DFT results

[DD-PBE0 on HSE06 geometries] c-Si, complex of a platinum substitutional and a sulfur substitutional, charge -1, spin 1/2, about Cs symmetry, nucleus: Si with 1 Pt at 2.35 Å and 3 Si at 2.35 to 2.37 Å, 2.35 Å from the atom with the most spin, mean of 2 alike (remark: this charge is never the stable one; the isotropic part lacks core polarization): isotropic HFCC of ²⁹Si = -112 MHz, axial spin-dipolar term b of the ²⁹Si A-tensor (A∥ = a_iso + 2b) = -13.2 MHz
[r2SCAN on HSE06 geometries] 4H-SiC, complex of scandium incorporated on the silicon sublattice and fluorine in an interstitial position, 4H polytype, charge -1, spin 1/2, on the quasi-cubic site of Si, about C1 symmetry, nucleus: Si with 4 C at 1.81 to 1.88 Å, 1.81 Å from the atom with the most spin (remark: this charge is never the stable one; the isotropic part lacks core polarization): isotropic HFCC of ²⁹Si = 26.0 MHz, axial spin-dipolar term b of the ²⁹Si A-tensor (A∥ = a_iso + 2b) = -1.84 MHz
[DFT-HSE06] zinc-blende SiGe (F-43m), complex of phosphorus incorporated on the germanium sublattice and phosphorus incorporated on the silicon sublattice, an ordered alloy, charge +1, spin 1/2, about C3v symmetry, nucleus: Si with 1 P at 2.30 Å and 3 Ge at 2.40 to 2.42 Å, 4.03 Å from the atom with the most spin, mean of 3 alike (remark: the isotropic part lacks core polarization): isotropic HFCC of ²⁹Si = 7.52 MHz, axial spin-dipolar term b of the ²⁹Si A-tensor (A∥ = a_iso + 2b) = -0.71 MHz
[DFT-HSE06] N2 O1 Si2 (Cmc2₁), vanadium incorporated on the silicon sublattice, charge -2, spin 3/2, about C1 symmetry, nucleus: Si with 1 O at 1.64 Å and 3 N at 1.65 to 1.75 Å, 3.1 Å from the atom with the most spin (remark: the isotropic part lacks core polarization): isotropic HFCC of ²⁹Si = -9.15 MHz, axial spin-dipolar term b of the ²⁹Si A-tensor (A∥ = a_iso + 2b) = -0.59 MHz